crystal; symmetry; system; functional; remark; result
(100) PdPb2 surface; I4/mcm, tetragonal; 13.8 Å thick layer; r2SCAN; -; "average nearest-neighbor distance 2.845 Å; slab thickness between the outermost nuclei 12.62 Å; minimum distance between any two atoms 2.785 Å"
Ta2S; -; V substituting for Ta (13-fold site) in a sheet, 12.5% V; r2SCAN; doubtful: the moment doesn't fit the electron count, so bands are partly filled on this k-mesh; "net spin magnetic moment per cell 1.52 μB; maximum spin magnetic moment on a single atom 1.494 μB"
Cs2GeCl5Br; I4mm; (100) surface, 11.0 Å film; MACE-MPA-0 (machine-learned potential); -; specific surface energy 0.1 J m⁻²
Y3IrRhPtZn3; P3, trigonal; neutral Y vacancy (V_Y), 27-atom host supercell, chemical potentials taken from the elemental phases; r2SCAN; -; ΔEf 3.8 eV
CaCu2Al2; P4/nmm, tetragonal; -; PET-OMAD-S (machine-learned potential); -; bulk modulus B0 72 GPa
CoCrFeO4; Imma, orthorhombic; neutral Co-on-Cr antisite (Co_Cr), 28-atom supercell; HSE06; not the ground state; "average DOS within approximately ±0.4 eV of the Fermi level 0.024 states/eV per atom; spin polarization ratio near the Fermi energy -79.31 %; net spin magnetic moment per cell 45 μB; maximum spin magnetic moment on a single atom 4.032 μB"
AsSe2; C2/m; sheet, 2 layers; rVV10; doubtful; conduction band minimum below the vacuum level 4.4 eV
LaPtCu4; P-6m2, hexagonal; -; r2SCAN; -; "unit-cell edge length a 5.181 Å; lattice parameter c 4.180 Å"